Simulation summary

## bare (0001)-oriented α-Al2O3 substrate, ordered monolayer of the sulfonic acid C6H6O3S (R-SO3H → RSO3* + H*, R = phenyl, H* on a surface anion)
optB88-vdW on rev-vdW-DF2 geometries results
remark: this kind of calculation missed its lab check; at one density or more, includes a rearrangement of the surface
molecular areal density of lowest energy per molecule (candidates 2.56, 3.41 and 5.11): 2.56 molecules/nm²

## pristine Cu(111), ordered monolayer of the phosphonic acid C11H25O3P (R-PO(OH)2 → RPO3H* + ½ H2, R = undecyl)
rev-vdW-DF2 results
remark: this kind of calculation missed its lab check
molecular areal density of lowest energy per molecule (candidates 3.64, 4.55 and 5.21): 4.55 molecules/nm²

## bare Ru(0001), ordered monolayer of the alkyne C20H38 (R-C≡CH → RCC* + ½ H2, R = octadecyl)
BEEF-vdW on rev-vdW-DF2 geometries results
remark: this kind of calculation missed its lab check
molecular areal density of lowest energy per molecule (candidates 3.97, 4.54 and 5.29): 5.29 molecules/nm²

## clean Cu2O(111), ordered monolayer of the carboxylic acid C12H24O2 (R-COOH → RCOO* + H*, R = undecyl, H* on a surface anion)
optB88-vdW on rev-vdW-DF2 geometries results
remark: this kind of calculation missed its lab check; a non-stoichiometric surface may be more stable; at one density or more, not every molecule is bonded to the surface; at one density or more, protons moved, so the layer isn't quite the equation's product; at one density or more, includes a rearrangement of the surface
optimal packing density in terms of energy per molecule, comparing 3.23 and 4.84: 3.23 molecules/nm²

## adsorbate-free anatase TiO2(101), ordered monolayer of the alcohol C4H10O (R-OH → RO* + H*, R = butyl, H* on a surface anion)
rev-vdW-DF2 results
remark: this kind of calculation missed its lab check; at one density or more, protons moved, so the layer isn't quite the equation's product
molecular areal density of lowest energy per molecule (candidates 2.58, 3.45 and 5.17): 3.45 molecules/nm²

## pristine Mo(110), ordered monolayer of the carboxylic acid C19H38O2 (R-COOH → RCOO* + ½ H2, R = octadecyl)
rev-vdW-DF2 results
remark: this kind of calculation missed its lab check; at one density or more, a carboxylate has bent over, and binds through its carbon too
molecular areal density of lowest energy per molecule (candidates 3.58, 4.09 and 4.77): 3.58 molecules/nm²

## unmodified HfO2(001) in the monoclinic phase, ordered monolayer of the alcohol C18H38O (R-OH → RO* + H*, R = octadecyl, H* on a surface anion)
optB88-vdW on rev-vdW-DF2 geometries results
remark: this kind of calculation missed its lab check
optimal packing density in terms of energy per molecule, comparing 2.53 and 3.79: 2.53 molecules/nm²

## pristine Co(0001), ordered monolayer of the carboxylic acid C12H24O2 (R-COOH → RCOO* + ½ H2, R = undecyl)
rev-vdW-DF2 results
remark: this kind of calculation missed its lab check
molecular areal density of lowest energy per molecule (candidates 3.81, 4.76 and 5.44): 4.76 molecules/nm²

## clean TiN(100), ordered monolayer of the thiol C4H10S (R-SH → RS* + ½ H2, R = butyl)
BEEF-vdW on rev-vdW-DF2 geometries results
remark: this kind of calculation missed its lab check
molecular areal density of lowest energy per molecule (candidates 3.2, 3.74 and 4.48): 3.20 molecules/nm²

## unmodified WO3(001) in the monoclinic phase, ordered monolayer of the alcohol C10H5F17O (R-OH → RO* + H*, R = 1H,1H,2H,2H-perfluorodecyl, H* on a surface anion)
optB88-vdW on rev-vdW-DF2 geometries results
remark: this kind of calculation missed its lab check; at one density or more, protons moved, so the layer isn't quite the equation's product
optimal packing density in terms of energy per molecule, comparing 1.84 and 3.69: 3.69 molecules/nm²

## pristine Au(111), ordered monolayer of the phosphonic acid C12H27O3P (R-PO(OH)2 → RPO3* + H2, R = dodecyl)
optB88-vdW on rev-vdW-DF2 geometries results
remark: this kind of calculation missed its lab check; without the herringbone reconstruction
molecular areal density of lowest energy per molecule (candidates 3.43, 3.92 and 4.58): 3.92 molecules/nm²

## pristine W(110), ordered monolayer of the thiol C12H23F3S (R-SH → RS* + ½ H2, R = 12,12,12-trifluorododecyl)
r2SCAN+rVV10 on rev-vdW-DF2 geometries results
remark: this kind of calculation missed its lab check
molecular areal density of lowest energy per molecule (candidates 3.54, 4.04 and 4.72): 3.54 molecules/nm²

## unmodified ZrO2(-111) in the monoclinic phase, ordered monolayer of the phosphonic acid C4H11O3P (R-PO(OH)2 → RPO3H* + H*, R = butyl, H* on a surface anion)
rev-vdW-DF2 results
remark: this kind of calculation missed its lab check; at one density or more, a proton has passed between the heads, so the equation gives their average form; at one density or more, protons moved, so the layer isn't quite the equation's product
optimal packing density in terms of energy per molecule, comparing 2.25 and 4.51: 2.25 molecules/nm²

## pristine Rh(111), ordered monolayer of the phosphonic acid C12H27O3P (R-PO(OH)2 → RPO3H* + ½ H2, R = dodecyl)
BEEF-vdW on rev-vdW-DF2 geometries results
remark: this kind of calculation missed its lab check
molecular areal density of lowest energy per molecule (candidates 3.22, 4.02 and 4.6): 3.22 molecules/nm²